When the gas-phase ion-pair formation e⁻ + MoF4(NH2) → MoF3(NH2)⁺ + F⁻ + e⁻ is calculated with B2GP-PLYP-D3(BJ)//ωB97X-D3(BJ) (remark: not checked against measurements), the thermodynamic threshold energy at 0 K is 9.38 eV.
When the reaction Hf(NMe2)4 → C8H23HfN4* + H* (by C-H scission; Hf(NMe2)4 = tetrakis(dimethylamido)hafnium) at a full inhibitor layer of 1,2,4-triazole (bound by triazole → C2H3N3*; 2.7 per nm²) on bare W(110) surface (lateral cell area 1.48 nm², under 10 Pa of gas) is calculated with transition-state theory on optB88-vdW//r2SCAN+rVV10 (remark: not checked against measurements; assumes that the H is carried off; with estimated vibrations), the log10 of the site-normalised net rate (s⁻¹) at 150 °C, parallel reactions not considered is 4.1, the log10 of the site-normalised net rate (s⁻¹) at 250 °C, parallel reactions not considered is 4.1 and the log10 of the site-normalised net rate (s⁻¹) at 350 °C, parallel reactions not considered is 3.7.
We ran DFT-PBEsol on the band of the bend of SiH bonded to two Ge and Si (2 modes per cell) at the reacting site after the step SiH2Cl2(g) → SiHCl2* + H* (at the two atoms of one dimer (bare Si and bare Si)) on clean Si0.25Ge0.75(001)-2×1 (slab model with a cell area of 2.5 nm²) (remark: not checked against measurements; the product may have lower forms) and found that its IR band intensity per simulation cell (electric field along the surface normal) is 1.0 km/mol.
We ran r2SCAN ΔSCF on a vacant S site adjacent to P replacing S in molybdenite (MoS$_{2}$) (space group P6$_{3}$/mmc, hexagonal) (2H polytype, at the measured lattice, charge -1, atom: S with 3 Mo at 2.36 to 2.37 Å, 3.2 Å from the defect) (remark: such values missed their lab check, which had only other elements) and found that its S 2p core-level binding energy shift from the defect-free crystal is -0.51 eV, its S 2p initial-state CLS vs. defect-free bulk is -0.56 eV and its screening contribution to the S 2p binding-energy shift with respect to the pristine crystal is 0.05 eV.
We ran HSE06-D3(BJ)//r2SCAN+rVV10 on pentakis(dimethylamido)tantalum adsorbed on amorphous Al$_{2}$O$_{3}$ with 7.2 OH per 100 Å² of surface (1.11 nm² periodic slab model) (remark: not checked against measurements; crowded by its periodic images; includes a rearrangement of the surface; one patch of a glass that a learned potential made; the slab has a lower form) and found that its molecular adsorption energy (negative if bound) is -1.68 eV.
We ran DFT-r2SCAN on an In atom (bonded to 4 O and 1 H; to 5 O without the defect; 2.00 Å from the defect) at an O vacancy holding one H (charge +1; as H on metal; the missing O was bonded to 1 In, 1 Ga and 1 Zn; nearest metals Ga at 1.8 Å, In at 2.1 Å, Zn at 2.4 Å, In at 3.2 Å and Zn at 3.3 Å) in amorphous indium gallium zinc oxide with an atomic ratio of In:Ga:Zn = 4:2:3 (remark: such values missed their lab check, which had only other elements; a learned potential made the glass) and found that its C_Q (e²qQ/h) of ¹¹⁵In is 117 MHz and its electric field gradient asymmetry parameter is 0.41.
We ran DD-PBE0 on HSE06 geometries on a vacant In site in c-In$_{2}$O$_{3}$ (charge +2, spin 3/2, on the In site with 6 O at a mean 2.19 Å, about C2 symmetry, nucleus: In with 6 O at 2.15 to 2.24 Å, 4.79 Å from the atom with the most spin) (remark: a lower, rearranged state exists; the state is in doubt; the ground state is unsure; the sign means little, as η is near 1) and found that its e²Qq/h of ¹¹⁵In is -81.1 MHz.
When BaCuSb (space group P6$_{3}$/mmc, hexagonal) (r2SCAN-relaxed structure) is calculated with r2SCAN + Boltzmann transport with a constant relaxation time (remark: this method missed its lab check on Hall coefficients for a constant mean free path; without dispersion, so weakly bound layers or chains may lie too far apart; its Fermi surface is small, so slight doping could change this greatly; it has a gap, or nearly one, in some functional, so may be no metal; the mean Hall coefficient's sign depends on the scattering that is assumed; so anisotropic that a polycrystal's value can lie far from the mean), the ordinary R$_{H}$ (B ∥ a, B → 0, 295 K) is 266 ×10⁻¹⁰ m³/C, the 295 K low-field ordinary Hall coefficient (B along c, electrons negative, holes positive) is 863 ×10⁻¹⁰ m³/C and the low-field ordinary Hall constant at 295 K, averaged over field directions (positive if hole-like) is 465 ×10⁻¹⁰ m³/C.
When MoO$_{2}$Cl$_{2}$ on Si(100)-(2×1) bearing an OH–H pair on every dimer in the same-side (non-alternating) arrangement along the row (molecular adsorbate, areal density 0.85 nm⁻²) is calculated with r2SCAN+rVV10 (remark: at best metastable, as a reacted form is lower in r2SCAN+rVV10), the minimum Mo-O distance between adsorbate Mo and surface O is 2.26 angstrom, the minimum H-bond length, surface O-H···O (H···acceptor distance) is 1.90 angstrom, the largest Δd(Mo-Cl) on adsorption is 0.072 angstrom and the largest Δd(Mo-O) on adsorption is 0.019 angstrom.
When a vacant O site adjacent to La replacing Hf in m-HfO$_{2}$ (3-coordinate O site, mean O–Hf bond length 2.08 Å, spin-only moments 0 μB (charge -1) and 1 μB (charge -2)) is calculated with DFT-r2SCAN (remark: one charge would lose its carrier to a band; from an extrapolated curve; such barriers missed their lab check, and real ones can be far lower), the Marcus barrier for conduction-band electron capture by the -1 charge state is 0.20 eV.
When the dissociation of adsorbed NbBr into adsorbed Nb and Br on Si-terminated NbSi$_{2}$(10$\bar{1}$2) is calculated with RPBE//rev-vdW-DF2, the reaction barrier measured from the adsorbed reactant is 1.20 eV.
When the reaction O-H* + MoO2Cl2 → O-MoO2Cl* + HCl (first ligand exchange) on hydroxylated bixbyite Y2O3(111), with 3.1 bridging OH per nm² (1.94 nm² cell) is calculated with r2SCAN+rVV10, the length of the newly formed Mo-O bond in the product is 1.75 angstrom.
We ran PBEsol on r2SCAN+rVV10 geometries on a shorted capacitor of tetragonal (P4mm) PbTiO3 (001) between Rh-ended RhAl(001) electrodes (16 cation planes thick, ending in TiO2 below and PbO above, CsCl-type RhAl strained to fit the film, abrupt single-domain model, polarized away from the top interface) (remark: not checked against measurements; the electrode is strained by up to 7.8%; carriers spilled into the film in r2SCAN+rVV10, so barriers and fields reflect a pinned band edge, not the interface) and found that its normal component of the electric field within the film (negative if directed against the polarisation) is -3.4 MV/cm.
When the reaction 2 As (top layer) → As2(g) + a dimer vacancy (desorption of a group V dimer) at the two atoms of one dimer (bare As and bare As) on clean Ge(001)-2×1 (2.56 nm² cell) is calculated with rev-vdW-DF2//r2SCAN+rVV10 (remark: not checked against measurements; no saddle was found), the activation energy is 4.00 eV.
We ran DFT-r2SCAN on an O atom (bonded to 2 Ga and 1 Zn; 2.97 Å from the defect) at an O vacancy holding one H (charge +1; as H on metal; the missing O was bonded to 1 Ga and 2 Zn; nearest metals Ga at 1.9 Å, Zn at 2.0 Å, Zn at 2.6 Å, Zn at 2.8 Å and Zn at 2.9 Å) in a-GaZnO (Ga:Zn = 1:5) (remark: not checked against measurements; a learned potential made the glass; includes a lasting rearrangement of the glass; without the cell's charged background, about 0.2 eV higher per unit of positive charge; with the core hole its sign may differ) and found that its initial-state O 1s core-level binding energy shift relative to the O average in the defect-free film is 0.41 eV and its initial-state O 1s core-level binding energy shift relative to the same atom in the defect-free structure is 0.21 eV.
We ran ωB97M-V//ωB97X-D3(BJ) on the formation of CHBr$_{2}$⁺ by gas-phase elimination of atomic Br from the rearranged molecular ion CHBr$_{3}$⁺ (remark: not checked against measurements) and found that its dissociation energy at 0 K is 0.43 eV.